Calculated properties

Crystal	Case	Method	Remark	Bader charge of the Ga atom [e]	Summed ligand Bader charge [e]	Ga atom outward displacement [angstrom]	Shortest bond length between the Ga atom and the surface [angstrom]	Number of bonds anchoring the gallium atom to the surface that remain
5-fold site on the GaF3(01-12) surface	top Ga atom (originally bonded to 5 F) carrying 3 OCH3 (the surface has 3 F fewer), cell area 2.01 nm²	r2SCAN+rVV10	a state may be metastable	2.13	-1.83	0.28	1.94	3
fluorinated β-Ga2O3(010) with 11.6×10¹⁴ F/cm²	top Ga atom (originally bonded to 3 F and 2 O) carrying 1 CO, cell area 1.37 nm²	r2SCAN+rVV10	the surface is metastable, as it has a lower form	2.07	0.12	0.10	1.88	5